Computed values

KLaZr₂O₆ in P4/mmm, #123 by SevenNet-0+D3(BJ) (machine-learned potential) => mean atomic volume 14 A^3/atom
ordered Ga₀.₅Al₁.₅BAs₃ in Cm, #8, (001)-plane biaxial strain: -1% by revPBE => calculated min. direct gap 0.447 eV
BiMnS₃ in C2/m, #12, (010)-plane biaxial strain: +1.5% by r²SCAN+rVV10 => magnetic moment 0.0 μB per atom
Cu₇Zn in P2/m, #10, (001)-plane biaxial strain: -0.8% by GGA-PBE => maximum distance from Cu to its first-shell neighbors 2.611 Å, out-of-plane strain normal to (001) 0.570 %